Computed values

| Crystal | System | Method | Remark | Reaction energy at infinite separation of the adsorbed species [eV] |
|---|---|---|---|---|
| CH<sub>3</sub>CH<sub>2</sub>OH* dissociation to CH<sub>2</sub>CH<sub>2</sub>OH* + H* on CH<sub>2</sub>CHCH<sub>2</sub>/Mo(110) with 2.7 CH<sub>2</sub>CHCH<sub>2</sub> species/nm² | 1.12 nm² of surface per periodic cell | rev-vdW-DF2 | not checked against measurements | -0.36 |
| decomposition of adsorbed Si(CH<sub>3</sub>)<sub>3</sub>(OC(CH<sub>3</sub>)(CHC(CH<sub>3</sub>)(O))) to adsorbed Si(CH<sub>3</sub>)<sub>2</sub>(OC(CH<sub>3</sub>)(CHC(CH<sub>3</sub>)(O))) and adsorbed CH<sub>3</sub> on Cu(111) | - | optB88-vdW//rev-vdW-DF2 | not checked against measurements | 0.75 |